According to r2SCAN+DMFT at 600 K with a fixed double counting, monoclinic Fe3GaAl2 [C2/m] (double counting: fixed, bands: r2scan, kelvin: 600) has a magnetic ions' share of the states at the poorer edge of the gap by DMFT, taken as 0 if there is no gap or a wide band sets it of 0.00 %. At the r2SCAN+U level, orthorhombic CuFeSc2O6 [Pbam] shows a largest atomic moment of 4.03 μB, a magnetisation of 0.00 T and a lead of parallel spins over the best other order of -7 meV per magnetic atom. At the r2SCAN+rVV10 level, monoclinic RuPS [P21/c] (non-spin-polarized) shows a calculated least direct gap of 1.64 eV. According to r2SCAN+rVV10, rhombohedral Th2OsTe [R-3m] has a bulk modulus of 92 GPa. At the r2SCAN+rVV10 level, orthorhombic LaAl3Te6 [I222] shows a net magnetic moment of 0.00 μB per atom. At the r²SCAN level, monoclinic Ni12Ga7GeAs4(101) [Pm] (non-spin-polarized) shows a surface energy of 1.47 J/m². At the r²SCAN level, hexagonal TaCoAs2 [P63/mmc] shows a net magnetic moment of 0.00 μB per atom. According to r²SCAN, tetragonal Au2RuO6 [P-4n2] has a net magnetic moment of 0.00 μB per atom.